Crystal, Symmetry, System, Functional, Result
Rb₂PtAs₂, Cmcm, -, HSE06 hybrid DFT, ΔHf -0.59 eV/atom
wurtzite manganese(II) oxide, -, -, r2SCANh, magnetic moment 0.00 μB per atom
Ag₂PbHg₂O₄, P4/nbm, -, r2SCAN+rVV10, density 9.70 g/cc; energy relative to competing phases 102 meV atom⁻¹; E_coh per atom 2.94 eV/atom
W₂AlSi₃, P4mm, -, r2SCAN meta-GGA, density 9.60 g/cc; energy relative to competing phases 7 meV atom⁻¹; E_coh per atom 5.86 eV/atom; DOS at the Fermi level 0.32 per eV per atom
CsBH₄S₄, I4̄, -, r2SCAN meta-GGA, magnetic moment 0.00 μB per atom
NaHP₂O₆, P1̄, -, GGA-PBE, magnetic moment 0.00 μB per atom
Sc₇Ni₂Te₂, Imm2, ISPIN = 1, r2SCAN meta-GGA, B0 78 GPa
Na4Fe3O8, P212121, -, r2SCAN+U, volume per atom 11.4 Å³ per atom